DFT results

Q: What does DFT-HSE06 give for a Si atom (bonded to 1 O at 1.62 Å and 3 Si at 2.33 to 2.34 Å; bonded to the added O; 9.0 Å into the Si from the interface) at interstitial O (charge 0; 7.9 Å into the Si from the interface) in a stack of SiO2/Si(110) interface (remark: one small model of the interface)?
A: The q_IAO(Si) in the ground state is 0.57 e.

Task: estimate the DFT-HSE06 result for a Si atom (bonded to 2 O at 1.68 to 1.69 Å, 1 N at 1.71 Å and 1 Si at 2.36 Å; 1.4 Å from the defect's centre; 0.3 Å into the amorphous SiO2 from the interface) at an O vacancy (charge -2; 0.4 Å into the amorphous SiO2 from the interface) in a stack of SiO2/Si3N4 interface (remark: one small model of the interface; the carrier is trapped on other atoms nearby).
Answer: q_IAO(Si) in the ground state 1.11 e

Task: estimate the DFT-HSE06 result for a Si atom (bonded to 3 Si at 2.35 to 2.39 Å; 2.1 Å from the defect's centre; 0.7 Å into the Si0.5Ge0.5 from the interface) at a Si vacancy (charge -1; spin moment 1 μB; 2.1 Å into the Si0.5Ge0.5 from the interface) in a stack of pseudomorphic Si0.5Ge0.5 on Si(001) (remark: one small model of the interface).
Answer: q_IAO(Si) in the ground state -0.12 e

Task: estimate the DFT-HSE06 result for a Si atom (bonded to 3 Si at 2.36 to 2.38 Å and 1 Ge at 2.42 Å; 5.6 Å from the defect's centre; 1.7 Å into the Si0.75Ge0.25 from the Si0.75Ge0.25/SiO2 interface at the channel's upper face) at interstitial H (charge 0; spin moment 1 μB; 1.4 Å into the amorphous SiO2 from the Si0.75Ge0.25/SiO2 interface at the channel's upper face) in a stack of HfO2/SiO2 on strained Si0.75Ge0.25(001) with the in-plane lattice constant of Si (remark: one small model of the interface; the alloy is an ordered stand-in).
Answer: q_IAO(Si) in the ground state -0.14 e

Q: What does DFT-HSE06 give for a Si atom (bonded to 3 N at 1.76 to 1.85 Å and 1 Si at 2.58 Å; 1.7 Å from the defect's centre; 4.5 Å into the amorphous Si3N4 from the interface at the Ga face (0001) of GaN) at an N vacancy (charge -1; 3.4 Å into the amorphous Si3N4 from the interface at the Ga face (0001) of GaN) in a stack of Si3N4 on the polar faces of GaN (remark: one small model of the interface)?
A: The q_IAO(Si) in the ground state is 0.88 e.